Simulation summary

Boltzmann equation in r²SCAN gives calcium magnesium silicide (Pnma) a share of the lattice thermal conductivity that is tunnelling between modes in r2SCAN at 300 K of 4 %, a mean lattice thermal conductivity at 300 K by the Boltzmann equation in r2SCAN of 5.59 W/(m K), a ratio of the best direction's lattice thermal conductivity to the worst's at 300 K by the Boltzmann equation in r2SCAN of 1.12, a lattice thermal conductivity in its worst direction at 300 K by the Boltzmann equation in r2SCAN of 5.23 W/(m K) and a mean width of the phonons, as a share of their frequency, in r2SCAN at 300 K of 1.0 %.